Computed values

crystal  space group  system  experiment  method  remark  result
ZnAuNi2  C2/m  -  -  DFT-r2SCAN  -  magnetization M 0.18 μB per atom
Sc3Mg5  I4/mmm  -  -  DFT-PBEsol  -  volume 22.4 Å³/atom
Ni6VTiSc4  C2/m  -  -  DFT-PBEsol  -  electronic density of states near the Fermi level (within about 0.4 eV) 0.871 states/eV per atom
MnTiTe4  P-3m1  P = 1.5 GPa  -  r2SCAN+rVV10  -  magnetization M 0.51 μB per atom
AgAuCaGe2  F222  -  -  PET-MAD-S 1.6 (machine-learned potential)  -  volume 20.3 Å³/atom
Cd2Hg2ZnSe5  Cm  -  -  DFT-r2SCAN  -  ρ_calc 6.498 g/cm^3; average nearest-neighbor distance ⟨dNN⟩ 2.580 angstrom; unit cell dimension a 14.19 angstrom; b-axis length 4.272 angstrom; cell length c 10.50 angstrom; β (conventional cell) 119.2 deg
ordered AlAs0.4Sb0.6  I-4m2  -  -  PBEsol+D3  doubtful: it includes the strain energy of another functional's geometry  heat of formation -0.22 eV atom⁻¹
CaNi2PtAl2  Cmmm  -  -  MACE-MPA-0 (machine-learned potential)  -  transverse sound velocity vt of the polycrystalline aggregate 2.939 km/s; θD from the mean sound velocity 384.2 K
Zn2Au2MgSr  P-3m1  -  -  DFT-PBEsol  -  electronic density of states near the Fermi level (within about 0.2 eV) 0.401 states/eV per atom; Voigt–Reuss–Hill shear modulus 27.65 GPa; Young's modulus (Voigt–Reuss–Hill average) 72.74 GPa; C11 136.8 GPa; C12 65.94 GPa; C13 37.05 GPa
CuFeN  P4/nmm  P = 4 GPa  -  SevenNet-l3i5 (machine-learned potential)  -  volume 9.8 Å³/atom
Ga4ZrLu3La2  C222  -  -  DFT-PBEsol  -  ρ_calc 7.950 g/cm^3; average nearest-neighbor distance ⟨dNN⟩ 2.813 angstrom; unit cell dimension a 6.293 angstrom; b-axis length 12.35 angstrom; cell length c 6.302 angstrom; average distance from Lu to its 8 nearest neighbors 3.034 angstrom
HfNbMo  Imma  -  -  SevenNet-0 (machine-learned potential)  -  B0 172 GPa
CuBOSe  Cc  at 1.5 GPa  -  HISS+SOC  -  calculated smallest direct gap 3.106 eV
AgCu  P6/mmm  -  -  DFT-HSE06  -  lowest ω_opt(Γ) (< 0 if imaginary) -61.53 1/cm
Sn2ZrS5Se  P3m1  +1.6% biaxial strain parallel to (0001)  -  DFT (LDA)  -  volume 22.2 Å³/atom
Au5Y  F-43m  -  -  optPBE-vdW  -  heat of formation -0.46 eV atom⁻¹
SnTiCa2O6  Fm-3m  -  -  DFT-HSE06  -  max. Γ phonon freq. (computed cell) 901.6 1/cm
2H-TaSe2  -  +2.25% shear deformation between [1-100] and [0001]  unstrained TaSe2 (2H, P63/mmc): band gap = 0 eV (a metal, no gap)  rev-vdW-DF2  -  calculated band gap Eg 0.00 eV
GaSc2N3  Pmmm  -  -  DFT-PBEsol  -  Voigt–Reuss–Hill shear modulus 143.1 GPa; Young's modulus (Voigt–Reuss–Hill average) 350.3 GPa; Poisson's ratio (Voigt–Reuss–Hill average) 0.224; polycrystalline longitudinal elastic wave velocity vl 8.780 km/s; transverse sound velocity vt of the polycrystalline aggregate 5.239 km/s
Hg2Cd2SeS2Te  Pm  -2% [010] uniaxial strain  -  DFT-PBEsol  -  strain energy 1.568 meV/atom; uniaxial normal stress (compression negative) -0.893 GPa
AlPdCaSi2  I-4m2  -  -  optB88-vdW  -  volume 17.8 Å³/atom
InCd2N  P63/mmc  -  -  rMS-RPBEl  -  volume 19.5 Å³/atom
Cu2LuLaO2Se2  P4mm  -2.4% [100] uniaxial strain  -  DFT-r2SCAN  -  calculated band gap Eg 1.47 eV
PtCsH2  Cmcm  -  -  DFT-HSE06  doubtful: the k-mesh, or the interpolation on it, may be too coarse  electronic density of states near the Fermi level (within about 0.2 eV) 0.175 states/eV per atom
AgRb4CsO2Te  P4/mmm  -  -  r2SCAN+D4  -  volume 34.9 Å³/atom
GaAuTe2  P1  -0.5% biaxial strain parallel to (001)  -  rVV10  -  volume 30.3 Å³/atom
KRbPdH2  Cmcm  -  -  DFT (LDA)  -  calculated band gap Eg 0.91 eV
TaWGeSi3  P4mm  -  -  DFT-PBEsol  without LO-TO splitting  highest optical phonon frequency at Γ 385 1/cm
RbCdIrBr6  P312  -  -  DFT (LDA)  doubtful  average electron effective mass 3.27 m0
Pd2CaP4  I4/mmm  constrained to the BaPd2P4 lattice  -  PET-OMat-S (machine-learned potential)  without LO-TO splitting  highest optical phonon frequency at Γ 450 1/cm
Ni2HfP2  I4/mmm  -  -  PBEsol+DMFT  -  largest paramagnetic-state d-shell local moment at long times 0.000 Bohr magnetons; largest instantaneous d-electron local moment 0.949 Bohr magnetons; m*/m_band 1.072
HgNaCsS2  I-4m2  -  -  vdW-DF-C09  without LO-TO splitting  highest optical phonon frequency at Γ 282 1/cm